First-principles data

Within TASK, substitutional Al at the Si site near the interface between SiO2 and the polar faces of 4H-SiC (1.3 Å into the amorphous SiO2 from interface 2, the C face, (000-1), of 4H-SiC against SiO2, at a site bonded to 1 C + 3 O) (remark: one site in one model; one charge is only metastable; the same calculation in HSE06 missed its lab check) is found to have a thermodynamic transition level ε(+1/0) relative to the 4H-SiC valence band maximum of -0.69 eV.